- rhombohedral B₇N₂P₄As (space group R3m, rhombohedral): r²SCAN+rVV10 harmonic mean of the directional hole effective masses 0.319 m0
- tetragonal Mn-Rh compound MnRh₄ (space group I4/m, tetragonal): DFT-LDA (remark: not the ground state) net magnetic moment μ 0.52 μB per atom
- Mg2ZnSSeTe (space group C2): DFT (r2SCAN) formation energy from the elements -1.17 eV/atom
- hexagonal KPbSb (potassium lead antimonide) (space group P6₃mc, hexagonal): AM05 computed direct gap Eg,dir 0.636 eV
- hexagonal NbP₂ (niobium phosphide) (space group P6/mmm, hexagonal): hybrid DFT (HSE06) volume per atom 14.4 A^3/atom
- Ga3BN2P2 (space group P-4m2), on the lattice of Al3BN2P2: DFT (r2SCAN) lowest q = 0 optical phonon frequency ν_opt (minus sign if imaginary) 122.3 cm⁻¹
- AgCo2Al3 (space group P4/mmm): DFT (r2SCAN) volume per atom 12.9 A^3/atom
- Ni4CuAgAl2 (space group Cmmm): HISS volume per atom 12.0 A^3/atom
- monoclinic Eu-Pt compound Eu₄Pt (space group P2/m, monoclinic): DFT (PBEsol) longitudinal wave speed cL in a polycrystal 2.103 km s⁻¹, transverse elastic wave velocity in the polycrystal 1.146 km s⁻¹, elastic-constant Debye temperature TD 115.8 K
- monoclinic Ba₂Ag₂Cd₂S₅ (barium silver cadmium sulfide) (space group C2/m, monoclinic): r²SCAN+D4 harmonic mean of the directional hole effective masses 0.527 m0
- trigonal ZnSiN₂ (space group P3m1, trigonal): AM05 electron band mass 0.24 m0
- tetragonal ZrSrO₂S (space group P4mm, tetragonal): PET-OMAD-S (machine-learned potential) volume per atom 18.0 A^3/atom
- Ba2AuP (space group Fm-3m): hybrid DFT (HSE06) computed energy band gap 1.00 eV
- orthorhombic La₂Co₃AgSi₄ (lanthanum cobalt silver silicide) (space group C222, orthorhombic): SevenNet-0 (machine-learned potential) formation energy from the elements -0.62 eV/atom
- orthorhombic ordered CdS₀.₅Te₀.₅ (space group Pmn2₁, orthorhombic), pressure: 0.5 GPa: hybrid DFT (HSE06) computed energy band gap 1.22 eV
- SbTlF6 (space group R-3): hybrid DFT (HSE06) lowest q = 0 optical phonon frequency ν_opt (minus sign if imaginary) 19.01 cm⁻¹